Compound; Space group; System; Method; Remark; Ionization energy [eV]; observed
In3PAs2; Imm2; (100) slab, 4.3 Å thick film; HSE; -; 5.58; -
Ga2AlAs3; Imm2; (010) surface, 12.1 Å film; PBE+rVV10L; -; 5.10; -
Hf3TiSSe7; Cm; 2D form, number of layers: 2; PBE+D3(BJ); -; 5.53; -
LiF; Fm-3m; (001) surface, 22.0 Å film; GGA-PBE; -; 7.48; LiF (Fm-3m): ionisation energy = 12 eV (photoemission threshold, Eg + Ea)
ZrSn2S6; C2/m; sheet, 1 layer; r2SCAN+D3(BJ); -; 6.96; -
Sb2S3; R-3m; 2D form, number of layers: 3; DFT-LDA; -; 5.78; -
ordered Cd0.25Zn0.75S; P3m1; (11-20) slab, 9.8 Å thick film; HSE06@PBE; -; 6.89; -
Pb5SSe2Te2; R3m; (010) slab, 8.8 Å thick film; GGA-PBEsol; -; 4.77; -
As; -; slab model of the (11-20) surface, about 10 Å thick, with antimony in place of the outermost arsenic; r2SCAN+rVV10; -; 4.04; -
WSSe; R3m; 2D form, 1-layer slab; r2SCAN+rVV10; doubtful; 5.96; -
In3PAsSb; Imm2; (100) slab, 10.9 Å thick film; LAK; -; 4.88; -
ordered In0.5Ga0.5Se; -; neutral Se vacancy (V(Se)) (next to 3 Ga) in a sheet, supercell of 36 atoms at an in-plane biaxial strain of +2%; HSE06@PBE; doubtful; 5.70; -